Calculated properties

hybrid DFT (HSE06) predicts that CoTi5 (space group Cmmm) (remark: doubtful: it includes the strain energy of another functional's geometry) has an E_form of 0.01 eV per atom.
vdW-DF2 predicts that W2HfS8 (space group P-3m1) has an E_form of -0.82 eV per atom.